{"compound": "Ag₂GaTe₃ (010) surface", "space_group": "Cc", "method": "DFT (r2SCAN)", "remark": "perhaps lowered by a distortion", "surface energy [J/m²]": 0.27}
{"compound": "Zr₁₅ReO₃₂ (011) surface", "space_group": "P1", "method": "DFT (r2SCAN)", "surface energy [J/m²]": 1.46}
{"compound": "MgScGaO₄ (101̄7) surface", "space_group": "R3m", "method": "DFT (r2SCAN)", "remark": "may be polar", "surface energy [J/m²]": 1.64}
{"compound": "Heusler Fe₂VAl (110) surface", "system": "non-spin-polarized", "method": "DFT-PBEsol", "surface energy [J/m²]": 3.18}
{"compound": "YAu₂ (112) surface", "space_group": "I4/mmm", "method": "DFT (r2SCAN)", "surface energy [J/m²]": 1.19}
{"compound": "BaAl5", "space_group": "P6/mmm", "system": "(10-11) surface", "method": "DFT-PBEsol", "surface energy [J/m²]": 0.93}
{"compound": "L12 NdPt₃ (111) surface", "method": "DFT (r2SCAN)", "surface energy [J/m²]": 1.50}
{"compound": "LaPdGa (210) surface", "space_group": "Pnma", "method": "DFT (r2SCAN)", "surface energy [J/m²]": 1.01}
{"compound": "GeSb₄S₇ (101̄2) surface", "space_group": "P3̄m1", "method": "r²SCAN+rVV10", "surface energy [J/m²]": 0.30}
{"compound": "Ti₆CN (21̄1̄2) surface", "space_group": "P3̄1c", "method": "DFT (r2SCAN)", "surface energy [J/m²]": 2.21}
{"compound": "Rh₇Pt₅ (001) surface", "space_group": "C2/m", "method": "DFT (r2SCAN)", "surface energy [J/m²]": 1.78}
{"compound": "SrPdGa3", "space_group": "Cmcm", "system": "(101) surface", "method": "DFT-PBEsol", "surface energy [J/m²]": 1.08}